With ωB97M-V//r²SCAN+rVV10, we obtain for the reaction O-H* + ZrCl4 → O-ZrCl3* + HCl at a full inhibitor layer of (dimethylamino)trimethylsilane (bound by SiMe3(NMe2) + H* → SiC3H9* + C2H7N; 2.5 per nm²), less one molecule per cell, on amorphous HfO2 with 6.7 OH per nm² (1.19 nm² cell) (remark: not checked against measurements; one patch of a glass that a learned potential made) an ETS relative to the separated reactants of -1.39 eV, an activation barrier from the adsorbed state of 1.05 eV, a change in transition-state energy due to the inhibitor (inhibited − uninhibited, most favorable site on each) of 0.27 eV, an energy of the adsorbed products relative to the separated reactants of -1.82 eV and a ΔE_rxn (separated reactants → separated products) of -1.56 eV.
Calculations on the reaction MoCl5 → MoCl4* + Cl* at a full inhibitor layer of butanethiol (bound by BuSH → C4H9S* + ½ H2; 5.4 per nm²) on bare Pt(111) (1.67 nm² cell) with optB88-vdW//r²SCAN+rVV10 (remark: not checked against measurements; an unconfirmed saddle; includes a rearrangement of the surface; the inhibitors move aside, over an unknown barrier) yield an ETS relative to the separated reactants of 1.35 eV and a change in transition-state energy due to the inhibitor (inhibited − uninhibited, most favorable site on each) of 3.70 eV.
Calculations on the reaction [CH3O3S]* + MoCl5 → Cl* + [CH3O3S]MoCl4* at a full inhibitor layer of methanesulfonic acid (bound by MeSO3H → CH3SO3* + ½ H2; 5.6 per nm²) on clean (100)-oriented TiN surface (1.78 nm² of surface per supercell) with rev-vdW-DF2//r²SCAN+rVV10 (remark: not checked against measurements; from a constrained structure, not a true saddle) yield an ETS relative to the separated reactants of 3.86 eV.
Calculations on the reaction O-H* + Hf(OiPr)4 → O-Hf(OiPr)3* + iPrOH (Hf(OiPr)4 = tetraisopropoxohafnium) on amorphous Al2O3 surface with an OH density of 7.2 nm⁻² (2.22 nm² of surface per supercell) with HSE06-D3(BJ)//r²SCAN+rVV10 (remark: r2SCAN+rVV10 missed its lab check on barriers; a lower path may exist; one patch of a glass that a learned potential made; the slab has a lower form) yield an ETS relative to the separated reactants of -2.30 eV.
Calculations on the reaction TiI4 → TiI3* + I* at a full inhibitor layer of aniline (bound by aniline → C6H6N* + ½ H2; 1.9 per nm²), less one molecule per cell, on clean Ru(0001) (1.57 nm² of surface per supercell) with optB88-vdW//r²SCAN+rVV10 (remark: not checked against measurements; an unconfirmed saddle; other bonds change too) yield an ETS relative to the separated reactants of -4.95 eV.
With HSE06-D3(BJ)//r²SCAN+rVV10, we obtain for the reaction Ru(tmm)(CO)3 → Ru(tmm)(CO)2* + CO (Ru(tmm)(CO)3 = tricarbonyl(trimethylenemethane)ruthenium) at a full inhibitor layer of octylphosphonic acid (bound by OctPO3H2 + OH* → PC8H18O3* + H2O; 4.1 per nm²) on amorphous SiO2 surface with an OH density of 4.1 nm⁻² (1.45 nm² of surface per supercell) (remark: not checked against measurements; from a constrained structure, not a true saddle; one patch of a glass that a learned potential made; the slab has a lower form) an ETS relative to the separated reactants of 6.00 eV, an activation barrier from the adsorbed state of 6.55 eV and a change in transition-state energy due to the inhibitor (inhibited − uninhibited, most favorable site on each) of 5.06 eV.
With rev-vdW-DF2//r²SCAN+rVV10, we obtain for the reaction [C4H9O3P]H* + MoO2Cl2 → [C4H9O3P]MoOCl2(OH)* at a full inhibitor layer of butylphosphonic acid (bound by BuPO3H2 → PC4H10O3* + ½ H2; 5.4 per nm²) on bare Co(0001) (1.47 nm² cell) (remark: not checked against measurements; a higher saddle may lie on the way; an unconfirmed saddle) an ETS relative to the separated reactants of 2.21 eV and an activation barrier from the adsorbed state of 2.57 eV.
Calculations on the reaction [C3H7O]* + HfCp(NMe2)3 → NMe2* + [C3H7O]Hf(C5H5)(NMe2)2 (HfCp(NMe2)3 = (cyclopentadienyl)tris(dimethylamido)hafnium) at a full inhibitor layer of isopropanol (bound by iPrOH → C3H7O* + ½ H2; 3.4 per nm²) on clean Cu(111) (1.48 nm² of surface per supercell) with rev-vdW-DF2//r²SCAN+rVV10 (remark: not checked against measurements; an unconfirmed saddle) yield an ETS relative to the separated reactants of 1.37 eV and an activation barrier from the adsorbed state of 1.95 eV.
With r²SCAN+rVV10, we obtain for the reaction [C8H17O3P]H* + HfCp(NMe2)3 → [C8H17O3P]Hf(C5H5)(NMe2)2* + HNMe2 (HfCp(NMe2)3 = (cyclopentadienyl)tris(dimethylamido)hafnium) at a full inhibitor layer of octylphosphonic acid (bound by OctPO3H2 + NH2* → PC8H18O3* + NH3; 4.3 per nm²), less one molecule per cell, on amorphous Si3N4 with 4.3 NH2 and 4.3 NH per nm² (1.16 nm² cell) (remark: not checked against measurements; its edge-sharing tetrahedra may be unusually reactive; one patch of a glass that a learned potential made; the reference layer relaxed to a lower form; the slab has a lower form) an ETS relative to the separated reactants of 0.81 eV, an activation barrier from the adsorbed state of 1.54 eV, an energy of the adsorbed products relative to the separated reactants of -0.80 eV and a ΔE_rxn (separated reactants → separated products) of 0.07 eV.
Calculations on the reaction Al(iBu)3 → C12H26Al* + H* (by C-H scission; Al(iBu)3 = triisobutylaluminium) at a full inhibitor layer of aniline (bound by aniline → C6H6N* + ½ H2; 2.7 per nm²) on clean W(110) (1.48 nm² of surface per supercell) with rev-vdW-DF2//r²SCAN+rVV10 (remark: not checked against measurements) yield an ETS relative to the separated reactants of 0.51 eV, an activation barrier from the adsorbed state of 1.70 eV, a change in transition-state energy due to the inhibitor (inhibited − uninhibited, most favorable site on each) of 2.71 eV and an energy of the adsorbed products relative to the separated reactants of -0.27 eV.
With optB88-vdW//r²SCAN+rVV10, we obtain for the reaction Ru(tmm)(CO)3 → C7H5O3Ru* + H* (by C-H scission; Ru(tmm)(CO)3 = tricarbonyl(trimethylenemethane)ruthenium) at a full inhibitor layer of (dimethylamino)trimethylsilane (bound by SiMe3(NMe2) → SiC5H14N* + ½ H2; 1.9 per nm²), less one molecule per cell, on clean Ir(111) (1.59 nm² of surface per supercell) (remark: not checked against measurements; other bonds change too) an ETS relative to the separated reactants of -3.04 eV, a change in transition-state energy due to the inhibitor (inhibited − uninhibited, most favorable site on each) of -0.95 eV and an energy of the adsorbed products relative to the separated reactants of -3.46 eV.
With optB88-vdW//r²SCAN+rVV10, we obtain for the reaction Ru(dmbd)(CO)3 → Ru(dmbd)(CO)2* + CO* (Ru(dmbd)(CO)3 = tricarbonyl(2,3-dimethylbutadiene)ruthenium) on bare cubic TaN(100), distorted (1.54 nm² cell) (remark: r2SCAN+rVV10 missed its lab check on barriers; a lower path may exist; a structure isn't fully relaxed; an unconfirmed saddle; its electronic state is in doubt; the ideal slab's distortion is peculiar to this cell) an ETS relative to the separated reactants of -2.16 eV.